Calculated properties

SrAlSiH, (11-20) film, about 8 Å thick, with Cl for the outermost H | rev-vdW-DF2 | E_vac − E_VBM 4.62 eV